First-principles data

According to r2SCAN+rVV10, the band of the O-H stretch of OH bonded to Hf (the highest in wavenumber of 3 such; one mode per cell) at the reacting site before the step Hf-O-H* + TiCl4 → Hf-O-TiCl3* + HCl (earlier: HfCl4 binds at O-H and loses Cl as HCl, then H2O replaces the grafted group's Cl with OH, releasing HCl (three times)) on low-cristobalite SiO2(101) (single-silanol coverage: 4.9 nm⁻²) (cell covering 1.6 square nanometres) has a mean length of the bonds involved in the stretch of 0.954 Å and a Cartesian spring constant between the bonded atoms along the internuclear axis of 53.3 eV/Å².